- Ba₂FeNbO₆ (Pmm2): PBE (remark: not the ground state) net spin moment 0.4 μ_B/atom